DFT results

compound & space group & case & functional & remark & result \\
\hline
MnFe$_{2}$Sn$_{3}$ & Cmmm, orthorhombic & - & r2SCAN & - & average phonon frequency of the Mn atoms 204 1/cm; average phonon frequency of the Fe atoms 192 1/cm; average phonon frequency of the Sn atoms 121 1/cm \\
BaCaMgSb2 & Cmc21 & at T = 600 K & r²SCAN+rVV10 & - & lattice thermal conductivity along the a axis 1.3 W/(m K); b-direction phonon thermal conductivity k$_{ph}$ 1.0 W/(m K); lattice part of the thermal conductivity along c 0.82 W/(m K) \\
Ag$_{4}$HfTe$_{4}$ & I$\bar{4}$2m, tetragonal & positive charge carriers (holes) & r²SCAN + spin-orbit coupling & - & 300 K Seebeck coefficient when doped to 1e+18 carriers per cubic centimeter 515 μV/K; 300 K Seebeck coefficient when doped to 1e+19 carriers per cubic centimeter 321 μV/K; 300 K Seebeck coefficient when doped to 1e+20 carriers per cubic centimeter 152 μV/K; 300 K Seebeck coefficient when doped to 1e+21 carriers per cubic centimeter 66 μV/K \\
rubidium thorium fluoride Rb2ThF6 & P-62m & valence-band holes & r²SCAN + spin-orbit coupling & The holes are so heavy that they may hop rather than move in bands, which the calculation assumes & 300 K Seebeck coefficient when doped to 1e+18 carriers per cubic centimeter 786 μV/K; 300 K Seebeck coefficient when doped to 1e+19 carriers per cubic centimeter 588 μV/K; 300 K Seebeck coefficient when doped to 1e+20 carriers per cubic centimeter 390 μV/K; 300 K Seebeck coefficient when doped to 1e+21 carriers per cubic centimeter 192 μV/K \\
chalcopyrite silver gallium diselenide & - & positive charge carriers (holes) & HSE06 + spin-orbit coupling & - & maximum PF/τ at room temperature with a Seebeck coefficient of at least 100 μV/K in magnitude 6.1 ×10¹⁰ W/(m K² s) \\
CrHfF$_{6}$ & I4/mmm, tetragonal & - & r²SCAN+U and HSE06 & has imaginary modes & maximum polar LO phonon wavenumber 645 1/cm \\
Ti$_{3}$Sn$_{7}$O$_{20}$ & Cmmm, orthorhombic & - & r2SCAN & - & maximum polar LO phonon wavenumber 766 1/cm \\
RhSiTe$_{3}$ & R$\bar{3}$, rhombohedral & 600 K & r²SCAN+rVV10 & - & phonon thermal conductivity (κ$_{ph}$) 7.3 W/(m K); lattice thermal conductivity κ$_{pure}$ of isotopically pure material 7.4 W/(m K); phonon thermal conductivity for a grain size of 100 nm 4.0 W/(m K); lattice thermal diffusivity 4.7 mm²/s; isochoric heat capacity Cv 1.54 MJ/(m³ K); heat-capacity-weighted anharmonic phonon linewidth as a percentage of frequency 1.7 \\
BaMg$_{2}$P$_{2}$ & P$\bar{3}$m1, trigonal & - & HSE06 + spin-orbit coupling & - & intrinsic conductivity per unit relaxation time (σ/τ) at T = 900 K 0.00025 ×10¹⁸ per Ω m s \\
CaFeGaO$_{4}$ & Cmcm, orthorhombic & - & r²SCAN+U & - & rms vibrational amplitude of Ga in the a direction at 298 K 0.081 Å; b-axis RMS displacement of Ga at 298 K 0.074 Å; Ga c-axis RMS displacement at 298 K 0.080 Å; rms vibrational amplitude of O in the a direction at 298 K 0.096 Å; b-axis RMS displacement of O at 298 K 0.085 Å; O c-axis RMS displacement at 298 K 0.087 Å \\
YSb3O9 & P21/m & - & r2SCAN & without LO-TO splitting & highest-frequency Γ mode without LO–TO splitting 863 1/cm \\
Sc2S3 & C2/c & at 300 K & r2SCAN & - & lattice thermal conductivity along the a axis 4.9 W/(m K); b-direction phonon thermal conductivity k$_{ph}$ 4.9 W/(m K); lattice part of the thermal conductivity along c 6.0 W/(m K) \\